Simulation summary

WC predicts that TiNb2Mo5 (space group I4/mmm) has a calculated bandgap of 0.0 eV.